Calculated properties

GGA-PBE gives ordered AlP0.5As0.5 (space group P3m1) (biaxial ε∥ = +2.4%, (0001) plane) an E_strained − E_unstrained of 12.81 meV per atom and an average in-plane stress (tensile positive) of 3.761 GPa.
GGA-PBEsol gives ordered Mg0.8Cd0.2O (space group I4/mmm) (at the lattice parameters of Mg4ZnO5) an average distance from each atom to its closest neighbor of 2.035 Å and an average Cd-site bond length (6 nearest neighbors) of 2.168 Å.
r²SCAN predicts that ordered Sc0.25Al0.75N (space group Pm) has a mean atomic volume of 11.3 Å^3/atom.
GGA-PBEsol gives ordered In0.5Al0.5As0.5Sb0.5 (space group P3m1) a frequency of the lowest Γ-point optical mode (negative values denote imaginary frequencies) of 40.47 cm^-1.
GGA-PBE predicts that ordered In0.5Al0.5N (space group P3m1) has a me* of 0.12 m₀.
SevenNet-l3i5 (machine-learned potential) predicts that LaFeO2S (space group P4/mmm) has a frequency of the lowest Γ-point optical mode (negative values denote imaginary frequencies) of -178.0 cm^-1.
rev-vdW-DF2 gives ordered Ti0.5Zr0.5C (space group P4/mmm) a calculated bandgap energy of 0.00 eV.
PET-OMAD-S (machine-learned potential) predicts that Zr3Si5C4Ge4 (space group Pm) has a mean atomic volume of 14.8 Å^3/atom.